compound & case & method & remark & co-adsorption energy of both molecules before reaction (negative if bound) [eV] & energy of the separated products relative to the separated reactants [eV] & final-state energy before desorption, relative to the separated reactants [eV] & co-desorption energy of the two gaseous products [eV] \\
\hline
hydroxylated (101) surface of α-cristobalite SiO2 with 4.9 single silanol groups nm⁻² & etch step (*O)3Si(OH) + HCl(g) + H2O(g) → (*O)3SiCl + H2O(g) + H2O(g) (HCl replacing OH, with H2O as the proton's relay), periodic surface cell, 1.63 nm² in area & ωB97M-V//r²SCAN+rVV10 with a CCSD(T) cluster correction & not checked against measurements & -0.95 & 0.23 & -0.24 & 0.46 \\